Computed values

At the r²SCAN level, tetragonal La2Cu4AlSi3 [P-4m2] shows an electric field gradient (EFG) V_zz at lanthanum nuclei of 6.80 ×10²¹ V/m², an asymmetry parameter of the electric field gradient at La of 0.69, an abs(C_Q) for La of 33.9 MHz, a frequency of the uppermost La NQR line of 6.89 MHz, an electric field gradient (EFG) V_zz at aluminum nuclei of -2.95 ×10²¹ V/m² and an asymmetry parameter of the electric field gradient at Al of 0.00.
According to r²SCAN, monoclinic Y2Nb4Zn3C3 [C2/c] has an electric field gradient (EFG) V_zz at yttrium nuclei of 7.95 ×10²¹ V/m² and an asymmetry parameter of the electric field gradient at Y of 0.18.
At the r²SCAN level, tetragonal CaLa2Ag3 [P4/mmm] shows an electric field gradient (EFG) V_zz at calcium nuclei of 0.25 ×10²¹ V/m², an asymmetry parameter of the electric field gradient at Ca of 0.00, an abs(C_Q) for Ca of 0.245 MHz, a frequency of the uppermost Ca NQR line of 0.053 MHz, an electric field gradient (EFG) V_zz at lanthanum nuclei of -3.81 ×10²¹ V/m² and an asymmetry parameter of the electric field gradient at La of 0.00.
At the r²SCAN level, orthorhombic YScAu6 [Pmm2] shows an electric field gradient (EFG) V_zz at yttrium nuclei of -1.36 ×10²¹ V/m², an asymmetry parameter of the electric field gradient at Y of 0.97, an electric field gradient (EFG) V_zz at scandium nuclei of 0.71 ×10²¹ V/m², an asymmetry parameter of the electric field gradient at Sc of 0.60, an abs(C_Q) for Sc of 3.79 MHz and a frequency of the uppermost Sc NQR line of 0.781 MHz.
According to r2SCAN+rVV10, monoclinic CuAuTe4 [P2/c] has an electric field gradient (EFG) V_zz at copper nuclei of -1.08 ×10²¹ V/m², an asymmetry parameter of the electric field gradient at Cu of 0.73, an abs(C_Q) for Cu of 5.76 MHz and a frequency of the uppermost Cu NQR line of 3.12 MHz.
At the r²SCAN level, rhombohedral KRhF6 [R-3] shows an electric field gradient (EFG) V_zz at potassium nuclei of 0.90 ×10²¹ V/m², an asymmetry parameter of the electric field gradient at K of 0.54, an abs(C_Q) for K of 1.31 MHz, a frequency of the uppermost K NQR line of 0.685 MHz, an electric field gradient (EFG) V_zz at rhodium nuclei of 23.5 ×10²¹ V/m² and an asymmetry parameter of the electric field gradient at Rh of 0.55.
At the r²SCAN level, tetragonal BaMgZn2Al [I4mm] shows an electric field gradient (EFG) V_zz at aluminum nuclei of 1.29 ×10²¹ V/m², an asymmetry parameter of the electric field gradient at Al of 0.00, an abs(C_Q) for Al of 4.56 MHz and a frequency of the uppermost Al NQR line of 1.37 MHz.
According to r²SCAN, monoclinic YSc [C2/m] has an electric field gradient (EFG) V_zz at yttrium nuclei of -2.36 ×10²¹ V/m², an asymmetry parameter of the electric field gradient at Y of 0.24, an electric field gradient (EFG) V_zz at scandium nuclei of 1.20 ×10²¹ V/m², an asymmetry parameter of the electric field gradient at Sc of 0.98, an abs(C_Q) for Sc of 6.40 MHz and a frequency of the uppermost Sc NQR line of 1.23 MHz.